Calculated properties

At the revPBE level, the (100) Ni2CuSn surface in Ama2, orthorhombic (8.5 Å thick film) (remark: doubtful: it includes the strain energy of another functional's geometry) shows a surface energy σ of 0.89 J/m2.
At the PBEsol level, the (100) SrPtGe3 surface in I4mm, tetragonal (9.0 Å thick film) shows a surface energy σ of 0.86 J/m2.
According to revPBE, the (110) surface of zinc-blende GaAs in F-43m (16.0 Å film) (remark: doubtful: it includes the strain energy of another functional's geometry) has a surface energy σ of 0.47 J/m2. In the lab, the (110) surface of GaAs (F-43m) shows a surface energy of 0.86 J/m² (zinc-blende, (110) face).
According to r2SCAN, the (11-20) CuPt-ordered In2PAs surface (10.6 Å thick film) (remark: doubtful: it includes the strain energy of another functional's geometry) has a surface energy σ of 0.63 J/m2.
According to r2SCAN+D3(BJ), the (111) face-centered cubic gold surface (9.5 Å thick film) (remark: doubtful: it includes the strain energy of another functional's geometry) has a surface energy σ of 1.25 J/m2. Experiment gives Au (fcc, Fm-3m) a mean surface energy of 1.4 J/m².
At the PET-OMat-S (machine-learned potential) level, the (110) CoPd2Ni2 surface in I4mm, tetragonal (7.4 Å thick film) shows a surface energy σ of 1.85 J/m2.
At the revPBE level, the (110) CsCl-type LiPd surface in Pm-3m, cubic (6.2 Å thick film) shows a surface energy σ of 0.88 J/m2.
According to PET-OMAD-S (machine-learned potential), the (10-10) ScInF6 surface in R-3, rhombohedral (8.1 Å thick film) (remark: doubtful: the cells may differ in a second way, such as a distortion that only some of them made, so their differences needn't come from the stated change) has a surface energy σ of 0.77 J/m2.
At the PBE level, the (11-20) MgZn2Te3 surface in P3m1, trigonal (4.4 Å thick film) (remark: doubtful: it includes the strain energy of another functional's geometry) shows a surface energy σ of 0.26 J/m2.
At the PBEsol level, the (001) PdNiGe surface in P4/nmm, tetragonal (12.6 Å thick film) (remark: doubtful: it includes the strain energy of another functional's geometry) shows a surface energy σ of 1.27 J/m2.
At the PW91 level, the (100) Y3Au2 surface in P4/mbm, tetragonal (12.1 Å thick film) (remark: doubtful: it includes the strain energy of another functional's geometry) shows a surface energy σ of 1.12 J/m2.
According to PBE, the (100) NbMoAs4 surface in C2/m, monoclinic (8.4 Å thick film) has a surface energy σ of 0.34 J/m2.
At the PBEsol level, the (100) surface of InGa2N3 in Cmc21 (9.9 Å film) shows a surface energy σ of 1.75 J/m2.
At the PBEsol level, the (11-20) Mg3ZnO4 surface in R-3m, rhombohedral (7.5 Å thick film) shows a surface energy σ of 2.13 J/m2.
At the SevenNet-0 (machine-learned potential) level, the (110) surface of vacancy-ordered double perovskite Cs2PtBr6 in Fm-3m (7.5 Å film) shows a surface energy σ of 0.07 J/m2.
According to LDA, the (100) surface of CaMnSi in P4/nmm (9.8 Å film) (remark: doubtful: it includes the strain energy of another functional's geometry) has a surface energy σ of 1.47 J/m2.
At the PET-OMAD-S (machine-learned potential) level, the (010) Pd2GeSi surface in Pmc21, orthorhombic (12.6 Å thick film) shows a surface energy σ of 1.63 J/m2.
At the PET-OMAD-S (machine-learned potential) level, the (010) surface of TlVO3 (thallium metavanadate) in Pbcm, orthorhombic (11.0 Å thick film) shows a surface energy σ of 0.22 J/m2.
At the PET-MAD-S 1.6 (machine-learned potential) level, the (010) NbTaSi2 surface in Amm2, orthorhombic (8.2 Å thick film) shows a surface energy σ of 2.33 J/m2.
At the LDA level, the (001) cubic zirconium oxysulfide surface (5.7 Å thick film) (remark: doubtful: it includes the strain energy of another functional's geometry) shows a surface energy σ of 1.46 J/m2.
At the PBE level, the (0001) surface of Mg3Au in P63/mmc (12.8 Å film) shows a surface energy σ of 0.87 J/m2.
According to PBEsol, the (111) fcc cobalt surface (15.9 Å thick film) (remark: doubtful) has a surface energy σ of 3.08 J/m2. Experiment gives Co (Fm-3m) a mean surface energy of 2.282 J/m² (high temperature, near melting point).
At the PBE level, the (001) face-centered cubic platinum surface (9.8 Å thick film) (remark: doubtful: it includes the strain energy of another functional's geometry) shows a surface energy σ of 1.81 J/m2. Measurements on Pt (Fm-3m) find a mean surface energy of 2.28 J/m² (solid at melting point).
At the r2SCAN level, the (11-20) Al2PAs surface in R3m, rhombohedral (5.9 Å thick film) (remark: doubtful: it includes the strain energy of another functional's geometry) shows a surface energy σ of 0.99 J/m2.